Calculated properties

V-doped 2H-WS2 (P63/mmc, 12.5% of W sites substituted, 2.3×10²¹ cm⁻³), layered bulk, periodic dopants (q = 0), undoped r2SCAN+rVV10 cell, w/o SOC / TASK on r2SCAN+rVV10 geometries (remark: not checked against measurements) / projection of the CBM state onto V 23 % / conduction band edge spin splitting (minority minus majority) 0.022 eV